DFT results

According to r²SCAN, the (110) face of tetragonal AISe (d_slab = 6.4 Å) has an electron affinity of 4.16 eV. At the GGA-PBEsol level, the (11-20) face of V3PO7 (R3m) (d_slab = 4.0 Å) shows an electron affinity of 3.60 eV. According to HSE, the (100) face of SrCuTaS4 (P2_1/m) (d_slab = 11.1 Å) has an electron affinity of 4.96 eV. According to GAM, the (100) face of FeSO4 (iron(II) sulphate) (Pmn2_1) (d_slab = 8.9 Å) (remark: not the ground state) has an electron affinity of 4.94 eV. According to HSE12, the (010) surface of Ba2Se3 (Cmc21) (8.8 Å film) has an electron affinity of 3.40 eV. According to r2SCAN+rVV10, a neutral S-on-Se antisite (site 2 of 2) in a sheet of Zr3S2Se4 (27-atom cell) has an electron affinity of 5.18 eV. According to r²SCAN, the (100) surface of Al2BP3 (Imm2) (9.0 Å film) has an electron affinity of 4.57 eV. At the SOGGA level, the (010) face of In4GaAs3Sb2 (Cm) (d_slab = 8.7 Å) shows an electron affinity of 3.84 eV. At the GGA-PBEsol level, the (11-20) face of ordered InP0.25Sb0.75 (R3m) (d_slab = 6.7 Å) shows an electron affinity of 4.52 eV. According to GGA-PBEsol, the (110) surface of SrCaGe (F-43m) (5.2 Å film) has an electron affinity of 2.61 eV. At the HISS+SOC level, the (100) face of ordered In0.2Al0.8Sb (I-4m2) (d_slab = 8.8 Å) shows an electron affinity of 3.94 eV. At the HSE level, the (110) surface of BaSrTe2 (P4/mmm) (17.0 Å film) shows an electron affinity of 2.37 eV. According to SCAN+rVV10, the (100) face of Ba2MgAs2 (Cmc2_1) (d_slab = 6.8 Å) has an electron affinity of 3.03 eV. According to LDA, the (11-20) face of Sc2Te3 (scandium sesquitelluride) (R-3) (d_slab = 10.6 Å) has an electron affinity of 5.11 eV. According to optPBE-vdW, the (11-20) surface of YScCu2O4 (P-3m1) (8.4 Å film) has an electron affinity of 2.31 eV. At the r²SCAN level, the (010) surface of K2PbSn2Se4 (C2/m) (6.2 Å film) shows an electron affinity of 3.20 eV. At the vdW-DF3-opt1 level, a two-dimensional (2D) nanosheet of Sc2CF2 (R-3m) (N = 3 layers) shows an electron affinity of 4.27 eV. According to LDA, the (110) face of ordered Sr0.8Ca0.2Te (I4/mmm) (d_slab = 6.6 Å) has an electron affinity of 2.53 eV. At the r2SCAN+rVV10 level, the (11-20) face of NaScS2 (R-3m) (d_slab = 3.7 Å) shows an electron affinity of 2.89 eV. According to HSE, the (010) surface of HgZnS2 (Pmc21) (20.7 Å film) has an electron affinity of 4.47 eV. According to HSE, the (101) face of Tb2O2Te (terbium oxide telluride) (I4/mmm) (d_slab = 3.7 Å) has an electron affinity of 1.48 eV. At the r²SCAN level, a two-dimensional (2D) nanosheet of ZrSHBr (remark: doubtful) shows an electron affinity of 4.58 eV. According to HSE, the (010) surface of YbH2O2Cl (P21/m) (3.5 Å film) (remark: doubtful) has an electron affinity of 6.97 eV. At the HLE17 level, the (11-20) face of K2AgCoH6 (P-3m1) (d_slab = 11.2 Å) shows an electron affinity of 2.57 eV.